DFT results

| Compound | Symmetry | System | Theory | Remark | Result |
|---|---|---|---|---|---|
| monoclinic HfO2 | - | N–vacancy defect pair (N_{O}–Vac_{O}), 3-fold Hf-coordinated O site (mean distance 2.08 Å) and 3-fold Hf-coordinated O site (mean distance 2.08 Å), total magnetic moment 0 μB for q = +3 and 1 μB for q = +2, metastable configuration for q = +2 | HISS | one charge is never the lowest (negative U); such barriers missed their lab check, and real ones can be far lower | classical activation energy for electron capture at charge +3, from the CC diagram 0.23 eV; Marcus barrier for electron capture in charge state +3 0.17 eV |
| monoclinic ZrO2 | - | Si–Sr defect pair (Si_{Zr}–Sr_{Zr}), charge -1, spin 1/2, about C1 symmetry, nucleus: O with 3 Zr at 2.03 to 2.14 Å, 2.68 Å from the atom with the most spin | HSE | this charge is never the stable one | oxygen-17 hyperfine interaction tensor eigenvalue closest to zero -1.74 MHz; ¹⁷O A-tensor eigenvalue of intermediate magnitude -1.82 MHz; ¹⁷O principal hyperfine coupling constant (largest in magnitude) -17.5 MHz; core correction A1c to the ¹⁷O Fermi-contact hyperfine coupling 4.22 MHz |
| a single Zr adatom on Ir(100) | - | - | r²SCAN+rVV10 | this method missed its lab check on barriers | hopping barrier along the easiest diffusion direction 1.077 eV; surface exchange barrier 1.705 eV |
| cubic SiC | F-43m | Mg on Si's site at the C core of the 30° Shockley partial, Burgers vector 1/6⟨112⟩, line along ⟨110⟩, glide plane (111), core structure: glide set, with its core atoms paired along the line, one defect per 12.3 Å of line | HSE06 on r²SCAN geometries | not checked against measurements | bulk defect level (-1/-2) above Ev 1.29 eV |